First-principles data

CaCuTeF (P4/nmm, no. 129), +0.75% biaxial strain in the (001) plane; PBEsol+SOC; energy difference ΔE with respect to the unstrained lattice 0.599 meV per atom; average in-plane stress (σ_xx + σ_yy)/2 (tensile > 0) 0.696 GPa
scheelite-type BaWO4, -3% biaxial strain in the (001) plane; optB88-vdW; energy difference ΔE with respect to the unstrained lattice 11.90 meV per atom; average in-plane stress (σ_xx + σ_yy)/2 (tensile > 0) -3.916 GPa
zinc-blende GaSb (F-43m), -1.2% biaxial strain in the (111) plane; GGA-PBEsol; energy difference ΔE with respect to the unstrained lattice 3.717 meV per atom; average in-plane stress (σ_xx + σ_yy)/2 (tensile > 0) -1.505 GPa
AcSCl (F-43m, no. 216), -1% biaxial strain in the (111) plane; r²SCAN; energy difference ΔE with respect to the unstrained lattice 1.370 meV per atom; average in-plane stress (σ_xx + σ_yy)/2 (tensile > 0) -0.754 GPa
BaScGeF (P4/nmm, no. 129), +2% biaxial strain in the (110) plane; BEEF-vdW; energy difference ΔE with respect to the unstrained lattice 4.291 meV per atom; average in-plane stress (σ_xx + σ_yy)/2 (tensile > 0) 1.397 GPa
L10 NiFe, +1% biaxial strain in the (110) plane; SevenNet-l3i5 (machine-learned potential); energy difference ΔE with respect to the unstrained lattice 1.023 meV per atom; average in-plane stress (σ_xx + σ_yy)/2 (tensile > 0) 1.414 GPa
2H-WS2, -0.75% biaxial strain in the (0001) plane; GFN1-xTB (tight binding) (remark: doubtful: it relaxed to a cell whose proportions differ from the given one's by over 8%); energy difference ΔE with respect to the unstrained lattice 1.461 meV per atom; average in-plane stress (σ_xx + σ_yy)/2 (tensile > 0) -1.844 GPa
LiAg2SbS4 (I-4), +0.5% uniaxial strain along [110]; GGA-PBEsol; energy difference ΔE with respect to the unstrained lattice 0.080 meV per atom; uniaxial stress (+ tensile, − compressive) 0.227 GPa
cubic TiS2 (Fd-3m, no. 227), -0.75% biaxial strain in the (110) plane; OFR2; energy difference ΔE with respect to the unstrained lattice 0.990 meV per atom; average in-plane stress (σ_xx + σ_yy)/2 (tensile > 0) -0.877 GPa
cubic antiperovskite Ca3SnO, +2.25% biaxial strain in the (110) plane, other dimensions held; optPBE-vdW; energy difference ΔE with respect to the unstrained lattice 9.200 meV per atom; average in-plane stress (σ_xx + σ_yy)/2 (tensile > 0) 2.901 GPa
orthorhombic KNbO3, -0.8% biaxial strain in the (010) plane; optB88-vdW; energy difference ΔE with respect to the unstrained lattice 1.791 meV per atom; average in-plane stress (σ_xx + σ_yy)/2 (tensile > 0) -2.664 GPa
Rb2PtSe2 (Immm), +3.6% biaxial strain in the (100) plane; SOGGA; energy difference ΔE with respect to the unstrained lattice 11.50 meV per atom; average in-plane stress (σ_xx + σ_yy)/2 (tensile > 0) 1.731 GPa